First-principles data

r2SCAN+rVV10 predicts that the 197Au nuclear gamma resonance (NGR) spectrum of AuNaTe₂ (space group P2₁/c) has an electric quadrupole splitting at the gold nucleus of 2.72 mm/s, a principal EFG component V_zz at the Au site of 25.5 ×10²¹ V/m² and a gold electric field gradient (EFG) asymmetry parameter of 0.17.

r2SCAN predicts that the 193Ir nuclear gamma resonance (NGR) spectrum of IrTi₃Te₆ (space group R3̄) has an electric quadrupole splitting at the iridium nucleus of -0.52 mm/s, a principal EFG component V_zz at the Ir site of -3.36 ×10²¹ V/m² and an iridium electric field gradient (EFG) asymmetry parameter of 0.00.

r2SCAN predicts that the 197Au Mössbauer spectrum of La6Au2CO (space group P21/c) has an electric quadrupole splitting at the gold nucleus of 1.03 mm/s, a principal EFG component V_zz at the Au site of 9.65 ×10²¹ V/m² and a gold electric field gradient (EFG) asymmetry parameter of 0.22.

r2SCAN predicts that the 197Au nuclear gamma resonance (NGR) spectrum of Au₆CuPd₁₂ (space group R3̄) has an electric quadrupole splitting at the gold nucleus of -0.12 mm/s, a principal EFG component V_zz at the Au site of -1.03 ×10²¹ V/m² and a gold electric field gradient (EFG) asymmetry parameter of 0.86.

r2SCAN+rVV10 predicts that the 193Ir Mössbauer spectrum of Ba2IrNSe (space group P4/mmm) has an electric quadrupole splitting at the iridium nucleus of -9.44 mm/s, a principal EFG component V_zz at the Ir site of -61.2 ×10²¹ V/m² and an iridium electric field gradient (EFG) asymmetry parameter of 0.00.

r2SCAN+rVV10 predicts that the 193Ir nuclear gamma resonance (NGR) spectrum of IrLa₅Sb₂ (space group Pnma) has an electric quadrupole splitting at the iridium nucleus of -1.75 mm/s, a principal EFG component V_zz at the Ir site of -9.99 ×10²¹ V/m² and an iridium electric field gradient (EFG) asymmetry parameter of 0.94.

r2SCAN predicts that the 197Au nuclear gamma resonance (NGR) spectrum of AuMg₃Y₄ (space group P4/mmm) has an electric quadrupole splitting at the gold nucleus of -1.40 mm/s, a principal EFG component V_zz at the Au site of -13.2 ×10²¹ V/m² and a gold electric field gradient (EFG) asymmetry parameter of 0.00.

r2SCAN predicts that the 197Au nuclear gamma resonance (NGR) spectrum of AuLa₂C₂ (space group C2/c) has an electric quadrupole splitting at the gold nucleus of 1.34 mm/s, a principal EFG component V_zz at the Au site of 11.6 ×10²¹ V/m² and a gold electric field gradient (EFG) asymmetry parameter of 0.74.

r2SCAN predicts that the 197Au nuclear gamma resonance (NGR) spectrum of BiAu₄Y (space group F4̄3m) has an electric quadrupole splitting at the gold nucleus of -2.42 mm/s, a principal EFG component V_zz at the Au site of -22.8 ×10²¹ V/m² and a gold electric field gradient (EFG) asymmetry parameter of 0.00.

r2SCAN predicts that the 197Au Mössbauer spectrum of Ba4Ag3Au (space group Pmm2) has an electric quadrupole splitting at the gold nucleus of 1.24 mm/s, a principal EFG component V_zz at the Au site of 10.7 ×10²¹ V/m² and a gold electric field gradient (EFG) asymmetry parameter of 0.76.

r2SCAN gives the 193Ir nuclear gamma resonance (NGR) spectrum of Ir₂ErSi₂ (space group I4/mmm) an electric quadrupole splitting at the iridium nucleus of -0.38 mm/s, a principal EFG component V_zz at the Ir site of -2.49 ×10²¹ V/m² and an iridium electric field gradient (EFG) asymmetry parameter of 0.00.

r2SCAN predicts that the 197Au nuclear gamma resonance (NGR) spectrum of AuCaSr (space group Pnma) has an electric quadrupole splitting at the gold nucleus of -0.83 mm/s, a principal EFG component V_zz at the Au site of -7.67 ×10²¹ V/m² and a gold electric field gradient (EFG) asymmetry parameter of 0.38.